First-principles data

When the reaction Al(acac)(CH3)2* → Al(CH3)2* + acac* on Ru(0001) (acac: acetylacetonate) is calculated with RPBE//rev-vdW-DF2 (remark: a pose with a barely broken bond is lower; only an estimate, as no saddle converged; further bonds break past the saddle; the reactant is unbound in this method, so this means little), the activation energy from the adsorbed reactant is 0.94 eV.